Computed values

rev-vdW-DF2 run on the reaction Al(iPr-amd)Cl2* → AlCl2* + iPr-amd* on Al-terminated NiAl(100), iPr-amd: N,N'-diisopropylacetamidinate (remark: the barrier may be far too high, as the path may not begin at the reactant's lowest pose) finished: stretched Al-N bond length in the TS geometry (bond breaking) = 2.54 Å, imaginary frequency of the transition state (magnitude, rigid slab) = 84 cm⁻¹, net adsorbate charge at the transition state from Bader analysis = -1.82 e, ZPE correction to E_a,fwd = 0.05 eV
PBE0-D3(BJ)//ωB97X-D3(BJ) run on vapor-phase conversion of Al(CH3)2Cl and SiH(CH3)3 into AlH(CH3)Cl and Si(CH3)4 by exchange of ligands (remark: not checked against measurements) finished: ΔH‡(298 K) relative to separated reactants on the singlet surface = 80.8 kJ/mol
RPBE//r2SCAN+rVV10 run on rearranged form of fluorinated α-Al2O3(1-102), with terminal F and bridging F, after replacing 1.6 O per nm² by 2 F each, reaction O(surface) + 2 HF(g) → 2 F(surface) + H2O(g), 1.22 nm² surface cell (remark: not checked against measurements; a rebuilt layer, which a real surface needn't reach) finished: integral reaction energy at this coverage, averaged from zero coverage = -1.34 eV, mean ΔE_rxn from 0.8 nm⁻² up to this coverage = -2.02 eV
HSE06 on r2SCAN geometries run on non-crystalline In-Ga oxide of metal composition In:Ga = 2:1, O atom (bonded to 3 In and 1 Ga; 2.77 Å from the defect) at an O vacancy holding one H (charge -1; as H on metal; the missing O was bonded to 1 In and 2 Ga; nearest metals Ga at 1.8 Å, Ga at 2.0 Å, In at 2.4 Å, Ga at 2.8 Å and In at 3.1 Å) (remark: such values missed their lab check; a learned potential made the glass; it may ionize in a larger cell; metals trap two of the electrons, and in HSE06 such forms are almost never as stable as charge +1) finished: electric quadrupole coupling constant C_Q of the O-17 nucleus = 2.75 MHz
ωB97M-V/SMD//B3LYP-D4 run on sixth transition state in the aqueous cleavage of the Si-N bond of Si(NH2)2(OH)-NHSiH3 (a cluster model of silicon nitride) by HF, 2 further explicit waters, etchant at 1 mol/L, associative path; at this point: H transfer finished: Si(central)–N(leaving) Wiberg index = 0.42, charge of the central Si in Knizia's intrinsic atomic orbital scheme = 1.81 e, IAO charge on the leaving N = -0.94 e
r2SCAN on r2SCAN+rVV10 geometries run on substrate-free Hf0.5Zr0.5O2 film 6 cation layers thick, cut parallel to the (101) plane of the tetragonal P42/nmc crystal, indexed on a 3.6 × 3.6 × 5.2 Å cell, Hf and Zr in alternate planes, bare, doped with 1 Ta for Hf and 1 N for O per 45 Å² cell, dopants in the second cation layer (remark: not checked against measurements; the doped film is only metastable) finished: solution energy, taking up monoclinic TaON and giving off monoclinic HfO2 = 0.152 eV per Ta, doping-induced shift of the dopant-side vacuum level relative to the far-side vacuum level = -1.11 eV
LAK on r2SCAN geometries run on F-43m InSb host with germanium incorporated at 3.12% of the indium lattice positions (4.5×10²⁰ cm⁻³), without spin-orbit coupling, r2SCAN+rVV10 cell size and shape kept as before doping, periodically spaced neutral dopants (remark: the same calculation in HSE06 missed its lab check) finished: computed doping-induced band gap change between the host-like band edges = -0.221 eV
optB86b-vdW run on a bilayer of BiTeI (Te-Bi-I from the bottom) in AbC BcA stacking, sites lettered from the bottom, anions in capitals (remark: not checked against measurements; sensitive to the choice of valence shells) finished: E_rel (reference: AbC AbC stacking) = 10.11 meV per unit cell, vertical distance between the nearest atomic planes of adjacent layers = 3.261 Å
r2SCAN on HSE06 geometries run on m-zirconium oxide, niobium-for-zirconium substitution paired with interstitial hydrogen, charge +1, spin 1/2, about C1 symmetry, nucleus: Zr with 7 O at 2.05 to 2.28 Å, 3.43 Å from the atom with the most spin (remark: hardly checked against measurements for such a metal; the isotropic part is numerically unsure by about 3 MHz; the isotropic part lacks core polarization; in a test radical the isotropic part was over 25% off the all-electron value) finished: isotropic component of the ⁹¹Zr hyperfine tensor = -3.98 MHz
HSE06+rVV10 on r2SCAN+rVV10 geometries run on one Ga atom on free-standing monolayer 1H-WS2 with O in place of one S of the upper face, where it lands from above, in a periodic sheet of 81 atoms (remark: the spin state depends on the k-mesh) finished: highest occupied level relative to vacuum on the atom side = -3.92 eV, lowest unoccupied level relative to vacuum on the atom side = -3.66 eV
r2SCAN+rVV10 run on Si-doped wurtzite Zn0.67Mg0.33O with Si on 4.17% of cation sites and charge-compensating vacancies on 4.17% of cation sites, no applied stress, one SQS realization with cell contents Zn28Mg16Si2O48 (remark: not checked against measurements) finished: piezoelectrically stiffened longitudinal sound velocity along the c axis = 6.47 km s⁻¹
r²SCAN run on Si2N2O (Cmc21), F on O's site next to P on Si's site, in its lowest form at each charge (remark: not checked against measurements) finished: trace of the relaxation volume tensor for q = +1, E_F at the VBM = 3.1 Å³, defect relaxation volume in charge state +1 at E_F = E_CBM = 13.7 Å³